Task: estimate the DFT-PBEsol result for BaPtCd3 (space group I4mm).
Answer: wavenumber of the lowest-lying optical phonon at the Brillouin zone centre (negative if imaginary) 57.08 1/cm

Task: estimate the DFT-r2SCAN result for Cd3S2Se (space group Imm2).
Answer: wavenumber of the lowest-lying optical phonon at the Brillouin zone centre (negative if imaginary) 45.31 1/cm, directionally averaged lattice thermal conductivity κ_L at 300 K 9.279 W m-1 K-1 and κ_l,avg (300 K, no isotope scattering) 9.563 W m-1 K-1

Task: estimate the MACE-MPA-0+D3(BJ) (machine-learned potential) result for LuGeNO2 (space group Imma) (on the lattice of LaGeNO2).
Answer: wavenumber of the lowest-lying optical phonon at the Brillouin zone centre (negative if imaginary) -153.8 1/cm

Task: estimate the DFT-r2SCAN result for 10H-zinc sulfide (space group P63mc) (+1.5% biaxial strain in the (11-20) plane, other dimensions held).
Answer: wavenumber of the lowest-lying optical phonon at the Brillouin zone centre (negative if imaginary) 27.81 1/cm, average electronic part of the relative permittivity 5.424 and polarization-averaged long-wavelength refractive index 2.329
In experiments on unstrained ZnS (sphalerite, F-43m), the refractive index is 2.35 (at 589 nm). In experiments on unstrained ZnS (zincblende, F-43m), the electronic permittivity is 5.15.

Task: estimate the MACE-MPA-0 (machine-learned potential) result for zinc germanate (space group Cmmm).
Answer: wavenumber of the lowest-lying optical phonon at the Brillouin zone centre (negative if imaginary) 66.28 1/cm

Task: estimate the DFT-PBEsol result for Mg6TiO8 (space group Fm-3m) (-1.5% uniaxial strain along [001]).
Answer: wavenumber of the lowest-lying optical phonon at the Brillouin zone centre (negative if imaginary) 189.9 1/cm

Q: What does DFT-PBEsol give for Sc3In2GaN6 (space group Amm2)?
A: The wavenumber of the lowest-lying optical phonon at the Brillouin zone centre (negative if imaginary) is -67.09 1/cm.

Q: What does DFT-r2SCAN give for NbAu2 (space group P6/mmm) (at 8 GPa)?
A: The wavenumber of the lowest-lying optical phonon at the Brillouin zone centre (negative if imaginary) is 59.29 1/cm.

Q: What does PET-OMat-S (machine-learned potential) give for Mg3HgTe4 (space group P-43m) (+3% uniaxial strain along [001], other dimensions held)?
A: The wavenumber of the lowest-lying optical phonon at the Brillouin zone centre (negative if imaginary) is 31.94 1/cm.

Task: estimate the DFT-HSE06 result for NaICl2 (space group C2/c) (+2% biaxial strain in the (001) plane).
Answer: wavenumber of the lowest-lying optical phonon at the Brillouin zone centre (negative if imaginary) 32.17 1/cm

Task: estimate the SevenNet-0 (machine-learned potential) result for SrRuP (space group P4/nmm) (-1.6% biaxial strain in the (001) plane).
Answer: wavenumber of the lowest-lying optical phonon at the Brillouin zone centre (negative if imaginary) 64.76 1/cm

Q: What does PET-OMat-S (machine-learned potential) give for Al2SiTe (space group I-42d) (+1.5% shear strain between [001] and [100])?
A: The wavenumber of the lowest-lying optical phonon at the Brillouin zone centre (negative if imaginary) is 72.91 1/cm.

Task: estimate the HSE06+D3(BJ) result for copper metasilicate (space group Pmma) (-1% biaxial strain in the (001) plane) (remark: not the ground state).
Answer: wavenumber of the lowest-lying optical phonon at the Brillouin zone centre (negative if imaginary) 49.97 1/cm

Task: estimate the DFT-HSE06 result for NbMo4 (space group R-3m) (on the lattice of VMo4).
Answer: wavenumber of the lowest-lying optical phonon at the Brillouin zone centre (negative if imaginary) 232.2 1/cm

Task: estimate the DFT-PBEsol result for BeZn4SSe4 (space group R3m).
Answer: wavenumber of the lowest-lying optical phonon at the Brillouin zone centre (negative if imaginary) 39.83 1/cm, average electronic part of the relative permittivity 6.845, polarization-averaged long-wavelength refractive index 2.616 and birefringence (n_e − n_o) 0.006

Q: What does DFT-PBEsol give for LiAuAs2 (space group C2/m)?
A: The wavenumber of the lowest-lying optical phonon at the Brillouin zone centre (negative if imaginary) is 61.83 1/cm.